Computed values

bare W(100), one impact of a neutral 8 eV He atom, incident along the normal, on a line that passes 1.45 Å from W at the top and 1.70 Å from W at the top, slab at 0 K, depths below the host's highest atom, negative above it by r2SCAN molecular dynamics (remark: one trajectory, not a mean) → r(projectile–nearest atom) at t = 0.7 fs 3.49 angstrom, r(projectile–nearest atom) at t = 4 fs 2.91 angstrom, r(projectile–nearest atom) at t = 7.4 fs 2.37 angstrom, r(projectile–nearest atom) at t = 10.9 fs 1.90 angstrom, r(projectile–nearest atom) at t = 14.9 fs 1.59 angstrom, r(projectile–nearest atom) at t = 20.4 fs 1.65 angstrom